Simulation summary

Q: What does r²SCAN+rVV10 give for C2H6S2 in P21/c?
A: The E(VB) − E(VB−1) is 0.00 eV.

Task: estimate the DFT-r2SCAN result for Cs2LiRhH6 in P-3m1.
Answer: E(VB) − E(VB−1) 0.00 eV

Task: estimate the r²SCAN+rVV10 result for Ta₂OCl₈ in C2/m, no. 12.
Answer: E(VB) − E(VB−1) 0.17 eV

Task: estimate the DFT-r2SCAN result for the sodium neodymium holmium oxide Na₂NdHoO₄ in I4̄m2, no. 119.
Answer: E(VB) − E(VB−1) 0.00 eV